Calculated properties

With HISS, we obtain for a substitutional Mo impurity (MoC) in carbon in Fd$\bar{3}$m (net spin moment: 1 μB for charge +1, 2 μB for charge 0) (remark: such values missed their lab check) a PL band width W(0 K) for electron capture by the +1 state of 0.23 eV and a full width at half maximum of the emission band at 0 K for hole capture at charge 0 of 0.15 eV.

Calculations on the Pt–H complex (Pt$_{Si}$–H$_{i}$) in silicon (net spin moment: 0 μB for charge +1, 1 μB for charge 0) with HSE06 (remark: such values missed their lab check) yield a PL band width W(0 K) for electron capture by the +1 state of 0.08 eV and a full width at half maximum of the emission band at 0 K for hole capture at charge 0 of 0.05 eV.